{"formula": "GaAs", "case": "interstitial Fe atom (Fe_i), net magnetization 4 μB (q = +2), 3 μB (q = +1), metastable geometry for q = +2", "xc": "DD-r²SCAN", "remark": "one charge would lose its carrier to a band", "mass-weighted displacement ΔQ between charge states +2 and +1 [amu^½ Å]": 2.42, "largest shift in atomic position between the relaxed +2 and +1 charge states [angstrom]": 0.17}
{"formula": "amorphous InGaZnO4 cooled from the melt at 270 K/ps", "case": "O atom (neighbours Ga at 1.84 Å (which has 4 O), Ga at 1.91 Å (5 O), Zn at 2.02 Å (5 O)), pristine structure from quench run 5, 1 eV line broadening, absolute energy scale set by the measured peak of ZnO", "xc": "r²SCAN with a full core hole", "remark": "not checked against measurements; a learned potential made the glass", "X-ray absorption cross-section σ at O K-edge peak 1 of 3 [Mb]": 1.00, "O K-edge absorption cross section at the 2nd of 3 peaks [Mb]": 0.76, "O K-edge NEXAFS cross section at the 3rd of 3 maxima [Mb]": 0.54}
{"formula": "amorphous gallium-zinc oxide (1:1 Ga:Zn)", "case": "O atom (bonded to 2 Ga and 1 Zn; 3.35 Å from the defect) at an O vacancy (charge +2; the missing O was bonded to 1 Ga and 2 Zn; nearest metals Zn at 2.5 Å, Zn at 2.5 Å, Ga at 2.8 Å, Ga at 3.1 Å and Ga at 3.4 Å)", "xc": "DFT-r2SCAN", "remark": "not checked against measurements; a learned potential made the glass; includes a lasting rearrangement of the glass; without the cell's charged background, about 0.2 eV higher per unit of positive charge; with the core hole its sign may differ", "O 1s binding energy shift without final-state effects, relative to the O average in the defect-free film [eV]": -0.30, "initial-state O 1s core-level shift (CLS) from the same atom's binding energy in the pristine structure [eV]": -0.01}
{"formula": "OH-terminated α-cristobalite SiO2(101) with 4.9 single Si-OH groups per nm²", "case": "band of the bend of CH bonded to two C and Hf (mixed with the C-C stretch of CH bonded to two C and Hf; the 3rd highest in wavenumber of 6 such; 2 modes per cell) at the reacting site before the step O-Hf(C5H5)(NMe2)(OH)* + H2O → O-Hf(C5H5)(OH)2* + HNMe2 (earlier: HfCp(NMe2)3 binds at O-H and loses NMe2 as HNMe2, then H2O replaces the grafted group's NMe2 with OH, releasing HNMe2), supercell cross-section 1.6 nm²", "xc": "rev-vdW-DF2", "remark": "not checked against measurements", "infrared intensity per cell for polarization perpendicular to the surface [km/mol]": 0.3}
{"formula": "an intermediate of the gas-phase silylation Cu(dmap)2 + SiH2Cl2 → Cu(SiHCl2)(dmap) + Hdmap", "case": "doublet, whose only reacting bonds are the old Cu-O and the new H-O; Hdmap: 1-dimethylamino-2-propanol, dmap: 1-dimethylamino-2-propoxide", "xc": "PW6B95-D3(BJ)//ωB97X-D3(BJ)", "remark": "not checked against measurements", "ΔH(298 K) relative to separated reactants [kJ/mol]": 33.5}
{"formula": "bare C54-TiSi2(001)", "case": "N atom (in C9H24N3Ti; bonded to 2 C and Ti; one of 2 alike) of reacted Ti(NEtMe)4 (split into C9H24N3Ti (on Si and Ti) and C3H8N (on Ti)), coverage 0.64 per nm²", "xc": "PBEsol ΔSCF on r²SCAN+rVV10 geometries", "remark": "not checked against measurements; the thin slab distorts; the surface is metastable, as it has a lower form; other products may be lower", "core-level N 1s binding-energy shift (relative to N bonded to 2 C and Ti in gaseous Ti(NEtMe)4, after adding the adsorbate-free surface's work function) [eV]": -0.94}
{"formula": "Al(CH3)2Cl/RuAl(100) (Al-terminated) with 2.5 EtCp/nm² preadsorbed", "case": "cell cross-section 1.61 nm^2", "xc": "RPBE//rev-vdW-DF2", "remark": "the search may have missed a lower arrangement of the layer; a rough estimate, and no saddle", "energy cost of forcing the molecule through the layer, with respect to the gas [eV]": 1.95}
{"formula": "manganese-doped GaAs (F-43m) with a dopant concentration of 6.9×10²⁰ atoms/cm³ (3.12% of the gallium replaced)", "case": "non-SOC calculation, ordered array of charge-neutral dopants, undoped r2SCAN cell parameters, dopant point group -43m", "xc": "DFT-r2SCAN", "remark": "not checked against measurements", "M_rms·V_cell for dopant scattering of holes (q = 0.55 Å⁻¹, states 0.27 eV from Ev) [eV Å³]": 110}
{"formula": "Al2Lu", "sg": "Fd-3m", "case": "added Lu atom, having taken the site of one Al, which it pushed off", "xc": "RPBE + defect scattering theory", "remark": "not checked against measurements; less reliable, as a host atom has left its site", "dilute-limit defect resistivity per at.% [μΩ cm per at.%]": 49.4}
{"formula": "BN", "sg": "F-43m", "case": "complex of an interstitial H atom and a C dopant on a B site (H_i–C_B), 0 charge state, C_3v configuration", "xc": "RPBE at r²SCAN's lattice", "C-H bond distance at the defect site [angstrom]": 1.086}
{"formula": "bilayer of a-HfO2 on top of a-InGaZnO4", "case": "O atom (bonded to 1 H at 1.01 Å, 2 In at 2.13 to 2.30 Å and 1 Hf at 2.49 Å; bonded to the added H; 1.1 Å into the amorphous InGaZnO4 from the interface) at Hf on Ga's site with added H (charge +2; 2.3 Å into the amorphous InGaZnO4 from the interface) in a stack", "xc": "HSE06 ΔSCF", "remark": "atoms' shifts narrowly missed their lab check; one small model of the interface; includes a wider rearrangement of the stack", "XPS binding-energy shift of O 1s from the same atom's defect-free value [eV]": 1.76}
{"formula": "gaseous AuBr3", "case": "name: gold tribromide", "xc": "binary-encounter-Bethe (BEB) theory on G0W0 levels//ωB97X-D3(BJ)", "remark": "not checked against measurements", "electron-impact total ionization cross section (TICS) at 100 eV [Å²]": 17.5, "electron-impact total ionization cross section (TICS) at 200 eV [Å²]": 13.5, "electron-impact total ionization cross section (TICS) at 500 eV [Å²]": 7.78, "electron-impact total ionization cross section (TICS) at 1000 eV [Å²]": 4.68}
{"formula": "amorphous multicomponent oxide with In, Ga and Zn cations in a mole ratio of 3:2:1", "case": "Ga atom (bonded to 4 O; 2.37 Å from the defect) at an O vacancy holding two H (charge +2; as one H on metal and a hydroxyl; the missing O was bonded to 2 In and 1 Ga; nearest metals In at 2.0 Å, In at 2.1 Å, Ga at 2.8 Å, Ga at 3.0 Å and Ga at 3.4 Å)", "xc": "HSE06 on r²SCAN geometries", "remark": "such values missed their lab check; a learned potential made the glass", "C_Q (e²qQ/h) of ⁷¹Ga [MHz]": -23.4}
{"formula": "reaction 5 MoCl5(g) + 37 SiHCl3(g) → Mo5Si3(s) + 34 SiCl4(g) + 37/2 H2(g)", "xc": "ωB97M-V with measured sublimation enthalpies and rev-vdW-DF2's formation energy of the solid", "remark": "this method missed its lab check", "ΔHr at 298 K [eV]": -27.83}
{"formula": "Ta–O bond-breaking reaction with two HF in aqueous etching of Ta2O5, modeled by the TaO(OH)2-OTaO(OH)2 cluster", "case": "3 additional explicit water molecules, 1 M preassociated etchant, incoming ligand binds to the metal first", "xc": "LC-ωPBE-D3(BJ)/SMD//B3LYP-D4", "remark": "this method missed its lab check; includes the metal's uptake of water; the metal may hold too few waters; forms with a further bridge, which can be much lower, were left out", "Gibbs free energy of TS2 (Ta–F bond formation with H transfer) relative to the separated reactants at 25 °C [kJ/mol]": -105.1, "ΔG(separated reactants → Int2) at 25 °C, with the bond still intact and a new ligand other than water on the metal [kJ/mol]": -174.8, "ΔG(TS3, 2 H transfers) vs. separated reactants at 25 °C [kJ/mol]": -113.3}
{"formula": "reactant complex of the gas-phase oxidative addition Rh(Me-amd)(CO) + CH4 → RhH(Me-amd)(CH3)(CO) (Me-amd = N,N'-dimethylacetamidinate)", "case": "singlet; Me-amd: N,N'-dimethylacetamidinate", "xc": "ωB97X-D3(BJ)", "ΔS(298 K, 1 bar) relative to separated reactants [J/(mol K)]": -131.0, "total Hirshfeld charge of the reactant 1 fragment [e]": -0.05}